## LaRhAgGa$_2$ [Cmme], Au substitutional on Ag, 1 of 6 replaced
r2SCAN meta-GGA results
cell length a: 6.183 angstrom
unit cell dimension b: 6.193 angstrom
unit-cell edge length c: 10.42 angstrom
mean dopant-site bond length (CN = 5): 2.616 angstrom
lattice volume change on a per-atom basis: -0.226 %